First-principles data

According to HSE06-D3(BJ)//r²SCAN+rVV10 with a CCSD(T) cluster correction, the etch step (*O)3SiF + H2(g) → (*O)2SiHF + *OH (H2 breaking the Si-O back bond) on (101)-oriented α-cristobalite SiO₂ with 4.9 single surface silanol groups per square nanometer (simulation cell of 1.63 nm²) (remark: r2SCAN+rVV10 missed its lab check on barriers) has an activation barrier relative to the adsorbed reactants of 2.80 eV, a TS energy relative to isolated reactants of 2.73 eV and an Ea (reverse) of 1.23 eV.